## otherwise H-covered Si(001)-2×1, reaction SiH2Cl2(g) → SiH2Cl* + Cl* (dissociative adsorption; SiH2Cl goes to the Si atom and Cl to the Ge atom) at neighbouring atoms of two dimers in one row (bare Si and bare Ge), 2.36 nm² cell
r2SCAN+rVV10 results
remark: not checked against measurements
adsorption energy before reaction (negative if bound): -0.37 eV
E_rxn (product vs. separated reactants): -1.92 eV
reaction energy relative to the separated reactants, product at the best site found: -2.36 eV

## clean Ru(0001) surface, F atom (in F4W; bonded to W; one of 2 alike) of the adsorbed product of the step WF5* → WF4* + F* (earlier: WF6 dissociates at its bond to F), adsorbate coverage of 0.99 per nm²
r2SCAN ΔSCF on r2SCAN+rVV10 geometries results
remark: not checked against measurements; the product may have lower forms
chemical shift of the fluorine 1s binding energy relative to fluorine bonded to tungsten in WF6 vapour, corrected by adding the work function of the adsorbate-free surface: -3.69 eV
initial-state part of BE(F 1s) + Φ(adsorbate-free surface) − BE(1s of W-bonded F in WF6 gas): -1.02 eV
F 1s core-level shift minus its initial-state part, both relative to F bonded to W in gas-phase WF6 and with the adsorbate-free surface work function added: -2.67 eV

## alpha-quartz silicon(IV) oxide, F–C complex (F(O)–C(Si)), charge -1, atom: Si with 1 F at 1.66 Å, 3 O at 1.66 to 1.74 Å and 1 C at 2.15 Å, 1.1 Å from the defect
PBEsol ΔSCF on r2SCAN geometries results
remark: such values missed their lab check; the frozen core may make Si's shifts 10 to 20% too large
ΔE_B(Si 2p) relative to the perfect crystal: -1.28 eV

## the gas-phase dissociative ionization e⁻ + BOCl → BCl + O⁺ + 2 e⁻
B2GP-PLYP-D3(BJ)//ωB97X-D3(BJ) results
remark: not checked against measurements
thermochemical threshold at 0 K: 21.93 eV

## amorphous GaZnO_x (Ga/Zn = 2/1), Ga atom (neighbours O at 1.85, 1.90, 1.94, 1.97 and 2.08 Å; nearest metal Ga at 2.91 Å; 5.39 Å from the defect) at an O vacancy (charge +1; the missing O was bonded to 2 Ga and 2 Zn; nearest metals Ga at 2.2 Å, Ga at 2.3 Å, Zn at 2.4 Å, Zn at 2.6 Å and Ga at 3.5 Å)
r2SCAN results
remark: a learned potential made the glass; this form is never the stable one in HSE06
s-orbital spin population in the atom's PAW sphere: 0.002 electrons
p component of the local spin magnetization in the PAW sphere: 0.002 electrons
d spin density integrated over the atom's PAW sphere: 0.000 electrons

## spinel CuRh2S4 [Fd-3m], r2SCAN structure
r2SCAN + Boltzmann transport with a constant relaxation time results
remark: this method missed its lab check on Hall coefficients for a constant mean free path; the mean Hall coefficient's sign depends on the scattering that is assumed
initial slope dρ_H/dB of the ordinary Hall resistivity at 295 K (negative if electron-like): -1.29 ×10⁻¹⁰ m³/C

## dangling bond on a Si atom back-bonded to three Si, near the interface between SiO2 and Si-strained Si0.75Ge0.25(001), 0.8 Å into the Si0.75Ge0.25 from interface 2, total charge +1, reaction: Si-H + H in a bond of the channel → bare Si + H2
r2SCAN results
remark: one path at one site in one model; the same calculation in HSE06 missed its lab check
reverse reaction barrier: 0.34 eV

## Cl at the Σ3 (110) twist grain boundary in bcc Mo, one solute atom per 0.84 nm²
r2SCAN results
remark: not checked against measurements
energy change on moving the solute from a substitutional site in bulk Mo to its most stable site on either fracture surface: -6.29 eV